First-principles data

Calculations on MgZrMo3O12 (Pna21) with DFT-r2SCAN yield a ΔHf of -2.52 eV/atom.

With r2SCAN+rVV10, we obtain for monoclinic thallium gallium disulfide (#15) a ΔHf of -0.77 eV/atom.

Calculations on CoAuZn6 (P4/mmm) with DFT-r2SCAN yield a ΔHf of -0.06 eV/atom.

With DFT-r2SCAN, we obtain for KTiIO6 (P312) a ΔHf of -1.65 eV/atom.

With r2SCAN+U, we obtain for Ca2FePtO6 (#12) a ΔHf of -2.02 eV/atom.

With DFT-r2SCAN, we obtain for AgRhF5 (#15) a ΔHf of -1.60 eV/atom.

Calculations on Sr2AgF6 (P-1) with DFT-r2SCAN yield a ΔHf of -3.23 eV/atom.

Calculations on Na3N (Pm-3m) with r2SCAN+rVV10 yield a ΔHf of 0.19 eV/atom.

Calculations on V5Al8 (#42) with DFT-r2SCAN yield a ΔHf of -0.30 eV/atom. Measurements on V5Al8 (I-43m) find a formation enthalpy of -70 kcal/mol, or -0.233 eV/atom (298 K).

With DFT-r2SCAN, we obtain for BaAgRu2O8 (C2/m) a ΔHf of -1.19 eV/atom.

Calculations on Hf5FeRh4 (#123) with DFT-r2SCAN yield a ΔHf of -0.75 eV/atom.

With r2SCAN+U, we obtain for CuMgP2O7 (P-1) a ΔHf of -2.40 eV/atom.